First-principles data

We ran PET-OMAD-S (machine-learned potential) on Ag2ZnSnS2Te2 [Fmm2, orthorhombic] and found that its formation energy is -0.23 eV per atom. When Hf2CuPd [Fm-3m] is calculated with hybrid DFT (HSE06), the formation energy is -0.34 eV per atom. We ran DFT-LDA on Ta3Mo4 [R3m, rhombohedral] (remark: doubtful: it includes the strain energy of another functional's geometry) and found that its formation energy is -0.12 eV per atom. We ran TM on TaTi2Ru [P4/mmm, tetragonal] and found that its formation energy is -0.36 eV per atom. When Rb3I2Cl [Cmcm, orthorhombic] is calculated with DFT (PBEsol), the formation energy is -1.72 eV per atom. We ran r2SCAN+D3(BJ)-ATM on Zr3NbV4Ge4 [I4mm, tetragonal] and found that its formation energy is -0.71 eV per atom. We ran MACE-MPA-0 (machine-learned potential) on Cu2SnGeTe4 [I-42m] and found that its formation energy is -0.10 eV per atom. We ran r2SCAN+rVV10 on MgSnBi2 [I-42d, tetragonal] and found that its formation energy is -0.03 eV per atom.